Calculated properties

PBE+D3(BJ) predicts that orthorhombic ordered In0.5Ga0.5Se in Pmn21 has a hole effective mass (harmonic mean over directions) of 0.150 mₑ. PBEsol+D3(BJ) gives the (11-20) trigonal CuGaOS surface in P3m1 (6.9 Å film) (remark: doubtful) a near-Fermi-level density of states (DOS, window half-width ≈ 0.2 eV) of 0.225 states/eV per atom. WC gives the (111) cubic RhAl3 surface in Pm-3m (8.9 Å film) a WF of 4.41 eV. DFT-PBEsol gives a neutral Si-on-Ni antisite in CoNi2Si6 in Immm (36-atom cell) a near-Fermi-level density of states (DOS, window half-width ≈ 0.4 eV) of 0.257 states/eV per atom. Experiment gives GaSe (phase not stated) a formation enthalpy of -145 kJ/mol (single crystal, 298.15 K, combustion and synthesis calorimetry). revPBE+D3(BJ) predicts that hexagonal GaSe in P63/mmc (remark: doubtful: it includes the strain energy of another functional's geometry) has an enthalpy of formation of -0.40 eV/atom. PBE+U predicts that the (010) monoclinic MgV2O6 surface in C2/m (6.9 Å film) has a theoretical smallest direct gap of 2.900 eV. SevenNet-l3i5+D3(BJ) (machine-learned potential) gives rhombohedral ScSbSe2Te in R3m a bulk modulus of 38 GPa. HSE06@PBE predicts that the (11-20) surface of Cd3SeTe2 in P3m1 (6.9 Å film) has an E_vac − E_CBM of 3.80 eV. DFT-PBE gives the (010) orthorhombic TaMo4 surface in Fmmm (9.1 Å film) a near-Fermi-level density of states (DOS, window half-width ≈ 0.2 eV) of 0.869 states/eV per atom. DFT (LDA) gives a neutral Te-on-Pb antisite (next to 2 Se and 4 Te) in Sn2Pb3Se4Te in I4mm (30-atom cell) an average outward displacement of the defect's nearest neighbors of 0.009 Å and a maximum host-atom displacement of 0.132 Å. DFT-r2SCAN gives monoclinic ordered Ta1.5Nb0.5O5 in Cm (remark: doubtful: it includes the strain energy of another functional's geometry) a formation energy referenced to the Cmmm phases of Ta2O5 and Nb2O5 of -0.257 meV per atom. In the lab, SnSe2 (CdI2 type (C6), P-3m1) shows a band gap of 1.0 eV (indirect). mBJ predicts that cubic SnSe2 in Fd-3m has a theoretical E_g of 0.98 eV. In experiments on MgO (Fm-3m), the ionisation energy is 6.7 eV (MIES). DFT-r2SCAN gives the (110) surface of MgO in Fm-3m (6.0 Å film) a valence band maximum below the vacuum level of 4.95 eV. DFT-PBE predicts that the (010) orthorhombic PtPdGeSi surface in Pmc21 (18.5 Å film) has an average nearest-neighbor distance of 2.440 Å, a slab thickness between the outermost nuclei of 17.13 Å and a minimum nearest-neighbour distance of 2.339 Å. DFT-PBEsol predicts that tetragonal PtAl4 in I4/m has a near-Fermi-level density of states (DOS, window half-width ≈ 0.2 eV) of 0.377 states/eV per atom. In the lab, Nb0.4Mo0.6 (alloy, bcc, Im-3m) shows a Debye temperature of 429 K (calorimetric). MACE-MPA-0 (machine-learned potential) gives monoclinic Nb2Mo3 in C2/m a Hill shear modulus of 84.06 GPa, a modulus of elasticity (Hill average) of 228.4 GPa, a Poisson's ratio (Voigt–Reuss–Hill average) of 0.358, a polycrystalline longitudinal sound velocity of 6.338 km s⁻¹, an aggregate shear-wave velocity V_S of 2.977 km s⁻¹ and a θ_D from elastic constants of 391.2 K. DFT-PBEsol gives a neutral Sn_Au center (next to 9 Au and 3 Sn) in rhombohedral Au5Sn in R32 (24-atom cell) (remark: doubtful) a near-Fermi-level density of states (DOS, window half-width ≈ 0.4 eV) of 0.288 states/eV per atom. DFT-PBE gives tetragonal LaRu2Si2 in I4/mmm a near-Fermi-level density of states (DOS, window half-width ≈ 0.4 eV) of 0.475 states/eV per atom. MACE-MPA-0 (machine-learned potential) predicts that rhombohedral NaLiSbNbO6 in R3 (remark: doubtful: the cell and its end members may not have kept one structure) has a formation energy referenced to the R3 phases of Li2SbNbO6 and Na2SbNbO6 of 16.86 meV per atom. DFT (LDA) predicts that the (11-20) trigonal ordered Sc0.5Al0.5N surface in P3m1 (6.7 Å film) has an E_vac − E_CBM of 2.36 eV. PW91 gives a nanosheet of Mo3SeS5 (remark: doubtful: it includes the strain energy of another functional's geometry) an E_mix (reference: MoS2 and MoSe2 sheets of the same type) of -0.896 meV per atom. DFT-r2SCAN predicts that the (001) tetragonal BaMoS4 surface in I41/a (4.1 Å film) has a theoretical E_g of 1.99 eV. BLYP predicts that the (010) orthorhombic TiGeO4 surface in Cmmm (16.3 Å film) has a valence band maximum below the vacuum level of 7.27 eV. SevenNet-0 (machine-learned potential) predicts that a Sn_Ge center in zinc blende Si0.5Ge0.5 in F-43m (1 in 16) has a ΔE_sub of 0.45 eV.